Simulation summary

orthorhombic TaCoGe (tantalum cobalt germanide) (Pnma) | r²SCAN | real relative permittivity (n² − k²) at 633 nm: 6.6 | Im(ε) at 633 nm: 24
tetragonal Ba$_{5}$AuBi$_{2}$O (barium gold bismuth oxide) (P4/mmm) | r2SCAN+rVV10 | real relative permittivity (n² − k²) at 633 nm: 7.6 | Im(ε) at 633 nm: 7.0
hexagonal Th-Pt-Ga compound ThPtGa (P-62m) | r²SCAN | real relative permittivity (n² − k²) at 633 nm: 0.17 | Im(ε) at 633 nm: 26
tetragonal Mn-Co-Pd compound Mn$_{2}$CoPd (P4/mmm) | r²SCAN | real relative permittivity (n² − k²) at 633 nm: -0.18 | Im(ε) at 633 nm: 14
orthorhombic Ca-Hg compound Ca$_{2}$Hg (Pnma) | r²SCAN | real relative permittivity (n² − k²) at 633 nm: -9.9 | Im(ε) at 633 nm: 11
HfTi3Pd12 (P4/mmm) | r²SCAN | real relative permittivity (n² − k²) at 633 nm: 11 | Im(ε) at 633 nm: 50
SrCaCuTe3 (Cmcm) | r2SCAN+rVV10 | real relative permittivity (n² − k²) at 633 nm: 3.6 | Im(ε) at 633 nm: 0.67
rhombohedral Ca$_{4}$MgTa$_{3}$N$_{8}$ (calcium magnesium tantalum nitride) (R-3m) | r²SCAN | real relative permittivity (n² − k²) at 633 nm: 6.6 | Im(ε) at 633 nm: 1.4
Rh2ZnAl (Pmma) | r²SCAN | real relative permittivity (n² − k²) at 633 nm: -0.55 | Im(ε) at 633 nm: 16
orthorhombic Ni-Cu compound Ni$_{3}$Cu (Imm2) | r²SCAN | real relative permittivity (n² − k²) at 633 nm: -14 | Im(ε) at 633 nm: 19
Ba2AgAu4In3 (P-4m2) | r²SCAN | real relative permittivity (n² − k²) at 633 nm: -9.6 | Im(ε) at 633 nm: 15
orthorhombic La$_{4}$AuGeN (Cmcm) | r²SCAN | real relative permittivity (n² − k²) at 633 nm: 1.1 | Im(ε) at 633 nm: 15
YZrCu4 (Pmmm) | r²SCAN | real relative permittivity (n² − k²) at 633 nm: -15 | Im(ε) at 633 nm: 12
Zr4Al11Ge (Pmmm) | r²SCAN | real relative permittivity (n² − k²) at 633 nm: 7.3 | Im(ε) at 633 nm: 32
BaAu11Ge (C2/m) | r²SCAN | real relative permittivity (n² − k²) at 633 nm: -11 | Im(ε) at 633 nm: 15
La2Au2Sn (Immm) | r²SCAN | real relative permittivity (n² − k²) at 633 nm: -4.8 | Im(ε) at 633 nm: 14